Simulation summary

Calculations on La_Al at the 180° domain wall parallel to (11-20) in hexagonal wurtzite AlN (armchair inversion domain boundary, defect charge state 0, one defect per 107 Å² of wall area, wall kept planar as it moves) with r2SCAN+rVV10 (remark: not checked against measurements) yield an energy barrier for the domain wall to step through the defect in the easier direction of 1.856 eV, a domain-wall step barrier through the defect, harder direction of 1.856 eV, an overall energy barrier for the domain wall to pass the defect, easier direction of 2.259 eV, an overall activation energy for the domain wall to cross the defect, harder direction of 2.259 eV and a domain-wall motion barrier without the defect, for the same wall area of 2.042 eV. Calculations on an isolated Ge⁰–Cd⁰ atom pair (lowest-energy electronic solution found) with scalar-relativistic r2SCAN yield an energy difference ΔE between the second-lowest and lowest electronic configurations found at a separation of 0.3 Å of 0.26 eV, an energy difference ΔE between the second-lowest and lowest electronic configurations found at a separation of 0.4 Å of 0.12 eV, an energy difference ΔE between the second-lowest and lowest electronic configurations found at a separation of 0.9 Å of 0.83 eV, an energy difference ΔE between the second-lowest and lowest electronic configurations found at a separation of 1 Å of 0.61 eV, an energy difference ΔE between the second-lowest and lowest electronic configurations found at a separation of 1.1 Å of 0.12 eV and an energy difference ΔE between the second-lowest and lowest electronic configurations found at a separation of 1.2 Å of 0.57 eV. Calculations on an O atom (neighbours Ga at 1.93 Å (which has 5 O), Zn at 1.94 Å (4 O), Zn at 2.13 Å (5 O), In at 2.16 Å (6 O)) in a-InGaZnO<sub>4</sub> (defect-free, melt-quenched sample 6, broadened by 1 eV, energy scale aligned to the experimental peak of ZnO) with r2SCAN with a full core hole (remark: not checked against measurements; a learned potential made the glass) yield an O K-edge XANES peak height (absolute cross section, peak 1 of 3) of 1.15 Mb, an O K-edge XAS peak cross-section (peak 2 of 3) of 0.71 Mb and an O K-edge NEXAFS cross section at the 3rd of 3 maxima of 0.57 Mb. Calculations on the overall reaction Mo(C<sub>6</sub>H<sub>6</sub>)<sub>2</sub> (g) + Si<sub>2</sub>H<sub>6</sub> (g) → MoSi<sub>2</sub> (s) + 2C<sub>6</sub>H<sub>6</sub> (g) + 3H<sub>2</sub> (g) with CCSD(T) with measured sublimation enthalpies and rev-vdW-DF2's formation energy of the solid yield a ΔH_298K for the reaction of -3.79 eV. With r2SCAN+rVV10, we obtain for the reaction Mo(MeCp)(CO)2(NO) → MoC8H7NO3* (in which the surface's Si-Si bond parts; Mo(MeCp)(CO)2(NO) = dicarbonyl(methylcyclopentadienyl)(nitrosyl)molybdenum) on dimerized Si(100)-(2×1) surface saturated with one H atom per dimer atom (lateral cell area: 1.18 nm²) a N-Si distance at the transition state (a bond that the reaction forms, shorter of two) of 2.05 Å, a N-Si distance at the transition state (a bond that the reaction forms, longer of two) of 2.76 Å, a Si-Si distance at the transition state, for a bond that the reaction breaks of 2.61 Å and a lower limit of the transition-state imaginary frequency of 151 cm⁻¹. With harmonic transition-state theory on RPBE//rev-vdW-DF2, we obtain for the reaction Ru(C6H6)(chd)* → Ru(cyclo[CH2CHCHCHCHCH])(C6H6)* + H* on Ru(0001) precovered with 1.3 chd per nm² (1.59 nm² cell, chd: 1,3-cyclohexadiene) (remark: the search may have missed a lower arrangement of the layer; any barrier to entering the layer is left out; may be too fast, as any rise to the separated fragments isn't counted) a decadic logarithm of the reactive sticking coefficient at 300 °C in the absence of blocking by the layer of -16.5. With rev-vdW-DF2, we obtain for Al(CH3CH(CH2)CH3)2I adsorbed on Al-terminated Al3Ta(110) (remark: some starts fell apart, so it may be short-lived) a shortest bond from adsorbate Al to surface Al of 2.68 Å, a shortest Al–Ta bond length between adsorbate and surface of 2.83 Å, a shortest C–Al bond length between adsorbate and surface of 2.30 Å, a shortest I–Al bond length between adsorbate and surface of 2.78 Å, a r<sub>max</sub>(Al–C), adsorbate-internal bonds of 2.19 Å and a maximum C-C bond length within the adsorbate of 1.55 Å. Calculations on the gas-phase dissociative electron attachment e⁻ + RhCp(CO)(N2) → RhCp(CO)⁻ + N2 with B2GP-PLYP-D3(BJ)//ωB97X-D3(BJ) (remark: not checked against measurements) yield a thermochemical threshold E<sub>th</sub>(0 K) of -0.43 eV. Calculations on As on O's site in beta-Ga2O3 in C2/m (on the O site with 3 Ga neighbours at a mean 1.91 Å, net spin 1 μB at charge +2 and 0 μB at charge +1, in a metastable form at charge +1) with DD-r2SCAN (remark: one charge is never the lowest (negative U)) yield a (+2/+1) double donor level above the valence band of 2.90 eV and a (+2/+1) double donor level below the conduction band of 2.64 eV. With detailed balance with unit sticking on rev-vdW-DF2, we obtain for CH<sub>4</sub>/PtSi(011), Si-terminated, axes b < a < c (remark: this method missed its lab check on binding energies) a log10(k<sub>d</sub>/s⁻¹) for desorption at 200 °C of 11.6, a log10(k<sub>d</sub>/s⁻¹) for desorption at 300 °C of 11.6 and a log10(k<sub>d</sub>/s⁻¹) for desorption at 400 °C of 11.6. Calculations on an adsorbed Cl atom on the mixed Al–Sc termination of Al<sub>3</sub>Sc(111) in the presence of preadsorbed N (12.1 atoms nm⁻²) (simulation cell of 1.16 nm² in the surface plane) with rev-vdW-DF2 (remark: this method missed its lab check on clean surfaces; the surface itself rearranges; the layer rearranges into a lower form than its reference; the layer has a lower arrangement that the search missed; may include a further rebuilding of the surface) yield a surface binding energy of the adsorbate, E<sub>b</sub> (negative if bound) of -4.71 eV and a change in adsorption energy relative to the clean surface (positive = weaker binding) of -0.69 eV. Calculations on C on In's site in zinc-blende InP in F-43m (charge +1) with PBEsol yield a diagonal element of the isotropic on-site force-constant matrix of C of 10.7 eV/Å². With harmonic transition-state theory on optB88-vdW//rev-vdW-DF2, we obtain for BCl* dissociation to B* and Cl* on the Mo(110) surface (remark: the same calculation in rev-vdW-DF2 missed its lab check on barriers) a lg(k<sub>fwd</sub>/s⁻¹) at 200 °C of 7.6, a lg(k<sub>fwd</sub>/s⁻¹) at 300 °C of 8.3, a lg(k<sub>fwd</sub>/s⁻¹) at 400 °C of 8.9 and a 300 °C reverse rate constant per site at unit coverages, log10(k/s⁻¹) of 3.3. Calculations on the elementary step Ti(C<sub>2</sub>H<sub>5</sub>)Cl<sub>3</sub>* + H* ⟶ TiCl<sub>3</sub>* + C<sub>2</sub>H<sub>6</sub>* on Al-terminated γ-phase TiAl(110) with rev-vdW-DF2 (remark: this method puts whole depositions too far uphill) yield a Δ<sub>r</sub>E for separately adsorbed species of 0.24 eV. With HSE06 ΔSCF on r2SCAN+rVV10 geometries, we obtain for an Al atom (bonded to 3 N of the surface) of reacted AlMe3 (split into Al (on N) and 3 × CH3 (on Si)) on bare β-Si3N4(0001) (coverage 0.67 per nm²) (remark: not checked against measurements; the surface is metastable, as it has a lower form; other products may be lower) a ΔBE(Al 2p3/2) vs. Al bonded to 3 C in AlMe3(g) of 0.99 eV. Calculations on Al substituting for Co at the coincidence interface of Si-terminated CoSi2(111) with Ti(0001) (Γ = 1/0.86 atoms/nm², 7:12 interface supercell, twisted by 10.9°, Ti lattice strained -2.2% and -2.2%) with RPBE (remark: the same calculation in r2SCAN missed its lab check; an idealized interface, with no sites tried inside the Ti; the partner has distorted; the fracture surfaces are metastable; the interface was relaxed in a higher electronic state; the conductor would break within itself first) yield a Rice-Wang ΔW<sub>sep</sub> per solute, solute retained on the cleaved CoSi<sub>2</sub> surface (< 0 embrittling) of -1.05 eV.